orthorhombic Al3GaLa2 (space group Pmm2) was studied in r2SCAN, where its volume equals 25.2 Å³ per atom.